Computed values

a 3-atom Ti cluster on bare monoclinic HfO2(-111), lowest form found, unreacted with the surface; rev-vdW-DF2 (remark: the same calculation in r2SCAN+rVV10 missed its lab check); excess energy per atom relative to the bulk metal: 1.40 eV; per-atom atomisation energy of the adsorbed cluster into gas-phase atoms, leaving the clean slab: 3.98 eV
O interstitial defect near the Al2O3–Al0.25Ga0.75N(0001) interface, 4.8 Å into the Al0.25Ga0.75N from interface 1, the Ga face, (0001), of Al0.25Ga0.75N against Al2O3, bonded to 2 Al + 2 Ga at charge +2, bonded to 3 Al at charge -2; DFT-HSE06 (remark: one site in one model; a metastable level; includes a wider rearrangement of the stack; the defect moves or rebonds away from this site; this method missed its lab check; includes rebonding); defect transition level above the valence band of Al0.25Ga0.75N for charge -1 → 0, without lattice relaxation after the transition: 0.78 eV; E(q = 0, geometry of q = -1) − E(q = 0, relaxed geometry): 2.89 eV; configuration coordinate displacement ΔQ for the 0/-1 transition: 5.0 amu^½ Å
a-SiO2 surface at a coverage of 4.1 OH/nm², band of the symmetric C-H stretch of CH3 bonded to N (2 modes per cell) at the reacting site before the step O-H* + (O)2Hf(NEtMe)2* → (O)3Hf(NEtMe)* + HNEtMe (earlier: Hf(NEtMe)4 binds at O-H and loses NEtMe as HNEtMe, then the grafted group loses NEtMe as HNEtMe to another O-H), simulation cell of 1.5 nm²; DFT-PBEsol (remark: not checked against measurements; one small patch, and a learned potential made the glass); infrared intensity per cell for polarization perpendicular to the surface: 95 km/mol
chlorine-passivated Si(100)-2×1 surface with a single Cl on every dimer atom, C atom (in C13H17HfO; bonded to 3 C and Hf; one of 2 alike) of reacted Hf(MeCp)2Me(OMe) (split into C13H17ClHfO (with Cl from the slab, with no bond to the surface) and CH3 (on Si)), surface coverage 0.42 nm⁻²; HSE06 ΔSCF on r2SCAN+rVV10 geometries (remark: its lab check passed, but had no case like this; other products may be lower); C 1s core-level binding energy (CLBE, from the surface's pre-adsorption vacuum level, aligned to one measured peak): 289.58 eV
θ-aluminum(III) oxide, Ga–vacancy defect pair (GaAl–VAl), charge -2, spin 1/2, on the Al site with 4 O at a mean 1.77 Å and the Al site with 4 O at a mean 1.77 Å, about C1 symmetry, nucleus: Al with 6 O at 1.84 to 2.05 Å, 1.89 Å from the atom with the most spin; r2SCAN on HSE06 geometries (remark: the isotropic part lacks core polarization); isotropic hyperfine parameter a for ²⁷Al: -25.1 MHz; ²⁷Al dipolar hyperfine coupling b (A∥ = a_iso + 2b): 1.03 MHz
cleavage of AlCl3F* into AlCl2F* + Cl* on a D0₂₃ ZrAl3(110) slab terminated by Al; harmonic transition-state theory on RPBE//rev-vdW-DF2 (remark: no saddle, as the path falls straight to the products); lg(k_fwd/s⁻¹) at 200 °C: 13.0; lg(k_fwd/s⁻¹) at 300 °C: 13.1; lg(k_fwd/s⁻¹) at 400 °C: 13.1; log10 of the site-normalized backward rate constant in s⁻¹ at unit coverages, 300 °C: 7.4
Mn substituting for Mo at the coincidence interface of tetragonal MoSi2(110) with Si-terminated 3C-SiC(111), area per solute 0.71 nm², supercell with 4:9 surface cells, rotation angle 0.1°, in-plane strains in SiC of -2% and -2.3%; DFT-PBEsol (remark: not checked against measurements; an idealized interface, with no sites tried inside the SiC); E_seg,min (from a substitutional site in bulk MoSi2, negative if bound): -1.27 eV
rutile TiO2 (space group P42/mnm), F on O's site next to a vacancy of O, charge +3; DFT-r2SCAN (remark: such values missed their lab check, which had only other elements); ΔEB(Ti 2p) w.r.t. perfect bulk (initial-state approx., 1 atom, 1.7 Å from defect center): -0.33 eV; ΔEB(Ti 2p) w.r.t. perfect bulk (initial-state approx., 1 atom, 2.6 Å from defect center): -0.09 eV; ΔEB(Ti 2p) w.r.t. perfect bulk (initial-state approx., 1 atom, 2.7 Å from defect center): -0.30 eV; ΔEB(Ti 2p) w.r.t. perfect bulk (initial-state approx., 1 atom, 3.1 Å from defect center): -0.45 eV; ΔEB(Ti 2p) w.r.t. perfect bulk (initial-state approx., 1 atom, 3.4 Å from defect center): -0.08 eV
bare Ru(0001), band of the symmetric W-F stretch of F bonded to Ru and W (one mode per cell) at the reacting site after the step WF6 → WF5* + F*, 1.0 nm² cell; DFT-PBEsol (remark: such values missed their lab check in r2SCAN+rVV10; the product may have lower forms); harmonic vibrational frequency: 523 cm⁻¹
monoclinic ZrO2 (space group P21/c), Os on Zr's site, charge -3, spin 1/2, about C1 symmetry, nucleus: Zr with 7 O at 2.05 to 2.36 Å, 3.65 Å from the atom with the most spin; r2SCAN on HSE06 geometries (remark: not checked against measurements; this charge is never the stable one); quadrupole interaction constant eQV_zz/h for zirconium-91: 28.8 MHz
4H-carborundum (space group P63mc, hexagonal), B–F defect pair (B_C–F_i), 4H polytype, charge -1, spin 1/2, on the quasi-cubic site of C, about Cs symmetry, nucleus: Si with 1 F at 1.88 Å, 3 C at 1.88 to 1.94 Å and 1 B at 2.03 Å, 2.03 Å from the atom with the most spin, mean of 2 alike; DD-PBE0 on HSE06 geometries (remark: this charge is never the stable one; the isotropic part lacks core polarization); isotropic ²⁹Si hyperfine parameter A_iso: -58.0 MHz; silicon-29 dipolar hyperfine coupling constant (A∥ − A_iso)/2: -12.1 MHz
initially clean W(110) after adsorption of 10.6 Br atoms per nm², reaction HBr(g) → Br(surface) + 1/2 H2(g), cell area 0.85 nm²; r2SCAN+rVV10 (remark: this method missed its lab check); mean reaction energy between zero coverage and this coverage: -1.63 eV
cubic TiRu (space group Pm-3m, cubic), dissolved Be, chemical-potential range limited by precipitation of the pure elements or by vacancies forming spontaneously, without other compounds as competing phases; PBEsol on r2SCAN geometries (remark: the same calculation in r2SCAN missed its lab check; may not be converged with the cell's size; this route is in doubt); Ru-rich equilibrium activation enthalpy of diffusion via V_Ti, with its most stable site as the zero of energy: 5.29 eV; equilibrium activation energy for diffusion by the Ti vacancy mechanism, relative to its most stable site (Ti-rich limit): 7.76 eV
amorphous GaZnO_x (Ga/Zn = 1/5), Zn atom (bonded to 5 O at 2.01 to 2.47 Å), non-defective cell, melt-quench realization 6; LAK on r2SCAN geometries (remark: such values missed their lab check; a learned potential made the glass); ⁶⁷Zn quadrupolar coupling constant C_Q: -16.5 MHz
Mo substituting for Ni at the (101) twin boundary in MnP-type NiSi, 0.99 solute atoms per nm²; RPBE (remark: not checked against measurements; a lower structure may exist); lowest segregation energy relative to the same kind of site in bulk NiSi (negative if bound): -0.06 eV
amorphous GaZnO_x (Ga/Zn = 1/1), O atom (bonded to 1 Ga and 3 Zn; to 1 Ga and 2 Zn without the defect; 2.91 Å from the defect) at interstitial H (charge -1; as H on metal; nearest metals Zn at 1.6 Å, Zn at 1.8 Å, Ga at 3.1 Å, Ga at 3.2 Å and Zn at 3.3 Å); DFT-r2SCAN (remark: not checked against measurements; a learned potential made the glass; usually not the lowest form at this charge; without the cell's charged background, about 0.2 eV higher per unit of positive charge; with the core hole its sign may differ); O 1s BE shift (initial state only) vs. mean O BE of the defect-free film: 0.07 eV; initial-state O 1s core-level binding energy shift relative to the same atom in the defect-free structure: 0.01 eV